DFT results

1. w-AlN, Al-site Zr adjacent to Al-site Ge (Zr_Al–Ge_Al), charge -1, spin 1/2, about Cs symmetry, nucleus: Al with 4 N at 1.88 to 1.90 Å, 5.3 Å from the atom with the most spin, mean of 2 alike: DD-PBE0 on HSE06 geometries e²qQ/h of ²⁷Al 1.58 MHz, Voronoi spin population of the atom 0.003 electrons